PBEsol run on rhombohedral Sb, (0001) in-plane biaxial strain of -1% finished: strain component in the direction normal to (0001) = 1.108 %